Calculated properties

Formula & Case & Method & Shortest bond from adsorbate Cl to surface Hf [Å] & Largest change in Cl-Cl bond length on adsorption [Å] \\
\hline
Cl$_2$/m-HfO$_2$($\bar{1}$11), hydroxylated (terminal OH: 2.3 nm⁻², bridging OH: 2.3 nm⁻², H$_2$O: 2.3 nm⁻²) & coverage 0.76 per nm², intact & r2SCAN+rVV10 & 2.69 & 0.112 \\